According to r2SCAN, a (100)-oriented Y3ScAg4 surface (P4/mmm) (terminated by 4 Ag, with Y3Sc beneath) has a work function of 4.10 eV.

At the r2SCAN level, a (100)-oriented A15 Mo3Pt surface (Mo-terminated, with Mo2Pt beneath) shows a work function of 4.10 eV.

According to r2SCAN, a (110)-oriented TaSi2 surface (I4/mmm) (TaSi2-terminated, with TaSi2 beneath) has a work function of 4.01 eV. In the lab, TaSi2 (P6222) shows a work function of 4.71 eV (298 K).

According to r2SCAN, a (001)-oriented CaLaCuAl7 surface (P4mm) (Cu-terminated, with 2 Al beneath) has a work function of 4.39 eV.

According to r2SCAN, a (001)-oriented La2Ir3Sb4 surface (Pnma) (Sb-terminated, with IrSb beneath) has a work function of 4.04 eV.

According to r2SCAN, a (101)-oriented CoPd2Pt2 surface (I4/mmm) (Pd-terminated, with Pt beneath) has a work function of 4.90 eV.

According to r2SCAN, the (0001) surface of NiAuIn2 (P-3m1) (ending in half a plane of Au over In) has a work function of 3.76 eV.

At the r2SCAN+rVV10 level, the (101) surface of Ca2As (I4/mmm) (ending in Ca over Ca and As) shows a work function of 2.45 eV.

At the r2SCAN level, a (011)-oriented Y2Ge3 surface (Immm) (terminated by half a plane of Ge, with Y beneath) shows a work function of 3.78 eV.

At the r2SCAN level, the (101) surface of EuBi2S4 (Pnma) (ending in S over Eu) shows a work function of 4.57 eV.

According to r2SCAN, a (010)-oriented LaPdSnGe surface (Cmcm) (Sn-terminated, with La beneath) has a work function of 4.60 eV.

According to r2SCAN, a (010)-oriented YPdAu2 surface (Pmmn) (YPd-terminated, with 2 Au beneath) has a work function of 2.91 eV.

At the r2SCAN level, the (0001) surface of kagome Fe3Sn2 (R-3m) (ending in Sn over 3 Fe) shows a work function of 4.48 eV.

At the r2SCAN+rVV10 level, a (010)-oriented Sc6Bi5Te surface (C2/m) (Sc2BiTe-terminated, with Sc2Bi2 beneath) shows a work function of 3.59 eV.

According to r2SCAN, a (0001)-oriented SrCa2LaAu4 surface (R-3m) (Sr-terminated, with Au beneath) has a work function of 2.42 eV.

At the r2SCAN level, a (110)-oriented Mn3GaN surface (Pm-3m) (terminated by half a plane of Mn, with MnGaN beneath) shows a work function of 3.94 eV.

According to r2SCAN, a (11-21)-oriented LuIr3B2 surface (P6/mmm) (LuIr2B2-terminated, with Ir beneath) has a work function of 4.74 eV.

At the r2SCAN level, a (010)-oriented Zr3GaN surface (Cmcm) (terminated by 2 Ga, with 2 Zr beneath) shows a work function of 4.40 eV.

According to r2SCAN, the (210) surface of Ba6In2O (Fm-3m) (ending in half a plane of Ba2In2 over Ba) has a work function of 2.22 eV.

At the r2SCAN level, a (0001)-oriented Ag6SbF12 surface (R-3) (terminated by 3 F, with 3 F and 3 Ag beneath) shows a work function of 6.18 eV.

According to r2SCAN, a (110)-oriented CoPd2Te2 surface (Ibam) (Pd-terminated, with Te beneath) has a work function of 4.56 eV.

According to r2SCAN, a (001)-oriented Ba2PdO2F2 surface (I4/mmm) (terminated by half a plane of F, with Ba beneath) has a work function of 4.28 eV.

At the r2SCAN level, the (10-11) surface of NiTa3S6 (P6322) (ending in S over Ta, S, S, Ta, S and Ni) shows a work function of 4.55 eV.

At the r2SCAN level, the (100) surface of NbRhSb (F-43m) (ending in Rh over NbSb) shows a work function of 4.05 eV.

At the r2SCAN level, the (103) surface of ErRh2Si2 (I4/mmm) (ending in Rh over Si) shows a work function of 4.30 eV.

At the r2SCAN level, a (01-111)-oriented LiNbO2 surface (R3m) (O-terminated, with Nb beneath) shows a work function of 2.83 eV.

According to r2SCAN, a (100)-oriented TiRh4Zn2Al surface (P4/mmm) (Rh2ZnAl-terminated, with TiRh2Zn beneath) has a work function of 4.62 eV.

At the r2SCAN level, a (100)-oriented L21 ScNi2Al surface (terminated by half a plane of Ni, with ScAl beneath) shows a work function of 4.26 eV.

At the r2SCAN level, a (110)-oriented Ta2CrB2 surface (P4/mbm) (terminated by half a plane of B, with Ta beneath) shows a work function of 4.80 eV.

According to r2SCAN, a (111)-oriented L21 Co2CrAl surface (terminated by half a plane of Al, with Co beneath) has a work function of 4.47 eV.

According to r2SCAN, the (101) surface of V5SiC2 (I4/mcm) (ending in V over V and C) has a work function of 3.66 eV.

According to r2SCAN, a (110)-oriented Nb6O surface (C2/m) (terminated by half a plane of Nb, with O beneath) has a work function of 3.62 eV.